First-principles data

TaGaOCl4 (C2), atomically thin sheet, 3 layers / r2SCAN+rVV10 / mean distance to the nearest neighbour 2.296 Å / height between the outermost atoms 15.04 Å / mean spacing of the layers 5.814 Å
MgV5Ru6 (001) surface (Immm), 18.9 Å film / r2SCAN / mean distance to the nearest neighbour 2.535 Å / distance between the film's outermost nuclei 17.12 Å / shortest distance between two atoms 2.400 Å
orthorhombic perovskite ScCrO3 (001) surface, 5.0 Å film / HSE06 (remark: not the ground state) / mean distance to the nearest neighbour 1.932 Å / distance between the film's outermost nuclei 3.993 Å / shortest distance between two atoms 1.893 Å
MoO2, (110) film, about 10 Å thick, with S for the outermost O / PBEsol / mean distance to the nearest neighbour 1.998 Å / height between the outermost atoms 11.10 Å / distance from a replaced site to the nearest atom of the rest of the film 2.398 Å
PdAu4Ag3, slab cut parallel to the (100) plane, about 10 Å thick ({110} on the underlying tetragonal axes), with Cu for the outermost Ag / PBEsol / mean distance to the nearest neighbour 2.734 Å / height between the outermost atoms 7.985 Å / distance from a replaced site to the nearest atom of the rest of the film 2.628 Å
CeRh2Sn2 (100) surface (P4/nmm), 6.6 Å film / PBEsol / mean distance to the nearest neighbour 2.628 Å / distance between the film's outermost nuclei 4.872 Å / shortest distance between two atoms 2.529 Å
Se (Cmcm), (001) surface, 11.3 Å film / PBEsol / mean distance to the nearest neighbour 2.403 Å / distance between the film's outermost nuclei 9.303 Å / shortest distance between two atoms 2.403 Å
TiNiAl2, slab cut parallel to the (001) plane, about 12 Å thick (on the ordered crystal's own axes), with Ag for the outermost Al / PBEsol / mean distance to the nearest neighbour 2.438 Å / height between the outermost atoms 12.07 Å / distance from a replaced site to the nearest atom of the rest of the film 2.570 Å
Fe5Co2 (10-11) surface (R-3m), 10.1 Å film / PBEsol / mean distance to the nearest neighbour 2.351 Å / distance between the film's outermost nuclei 9.334 Å / shortest distance between two atoms 2.280 Å
HgZn3SSe3 (010) surface (Cm), 10.0 Å film / HSE06 / mean distance to the nearest neighbour 2.400 Å / distance between the film's outermost nuclei 8.767 Å / shortest distance between two atoms 2.272 Å
Fe5PtPd3Ni (110) surface (P4mm), 5.6 Å film / r2SCAN / mean distance to the nearest neighbour 2.550 Å / distance between the film's outermost nuclei 3.906 Å / shortest distance between two atoms 2.385 Å
Ca2Zn3Al (010) surface (Cm), 8.9 Å film / r2SCAN / mean distance to the nearest neighbour 2.739 Å / distance between the film's outermost nuclei 6.869 Å / shortest distance between two atoms 2.562 Å
HfN, slab cut parallel to the (11-20) plane, about 8 Å thick, with Ti for the outermost Hf / PBEsol / mean distance to the nearest neighbour 2.068 Å / height between the outermost atoms 6.030 Å / distance from a replaced site to the nearest atom of the rest of the film 1.996 Å
Ti6RhCu (I4/mmm), (100) surface, 8.5 Å film / r2SCAN / mean distance to the nearest neighbour 2.609 Å / distance between the film's outermost nuclei 6.414 Å / shortest distance between two atoms 2.521 Å
In5Ge, slab cut parallel to the (010) plane, about 8 Å thick, with Ga for the outermost In / PBEsol / mean distance to the nearest neighbour 2.965 Å / height between the outermost atoms 4.903 Å / distance from a replaced site to the nearest atom of the rest of the film 2.947 Å
Sr3Cu2Ga7 (100) surface (C2/m), 4.6 Å film / r2SCAN / mean distance to the nearest neighbour 2.664 Å / distance between the film's outermost nuclei 3.592 Å / shortest distance between two atoms 2.415 Å
TiSe2, slab cut parallel to the (001) plane, about 8 Å thick, with Te for the outermost Se / PBEsol / mean distance to the nearest neighbour 2.545 Å / height between the outermost atoms 6.835 Å / distance from a replaced site to the nearest atom of the rest of the film 2.669 Å
LaPdCuGa (11-20) surface (R3m), 6.5 Å film / r2SCAN / mean distance to the nearest neighbour 2.608 Å / distance between the film's outermost nuclei 4.414 Å / shortest distance between two atoms 2.453 Å
Mg2SnSiP4 (100) surface (I-4), 14.5 Å film / HSE06 / mean distance to the nearest neighbour 2.351 Å / distance between the film's outermost nuclei 14.36 Å / shortest distance between two atoms 2.235 Å
Co2CuAl3 (101) surface (P4/mmm), 5.4 Å film / PBEsol / mean distance to the nearest neighbour 2.408 Å / distance between the film's outermost nuclei 4.519 Å / shortest distance between two atoms 2.348 Å
ZrPtZn2 (110) surface (F-43m), 6.7 Å film / r2SCAN / mean distance to the nearest neighbour 2.639 Å / distance between the film's outermost nuclei 5.502 Å / shortest distance between two atoms 2.620 Å
Sc6GeSe2S3 (010) surface (C2/m), 5.6 Å film / r2SCAN / mean distance to the nearest neighbour 2.581 Å / distance between the film's outermost nuclei 4.071 Å / shortest distance between two atoms 2.469 Å
CoNi2Al2, (10-11) film, about 9 Å thick (on the ordered crystal's own axes), with Si for the outermost Al / PBEsol / mean distance to the nearest neighbour 2.289 Å / height between the outermost atoms 7.485 Å / distance from a replaced site to the nearest atom of the rest of the film 2.234 Å
ZrCoGe (Pnma), (010) surface, 9.7 Å film / r2SCAN / mean distance to the nearest neighbour 2.439 Å / distance between the film's outermost nuclei 8.302 Å / shortest distance between two atoms 2.312 Å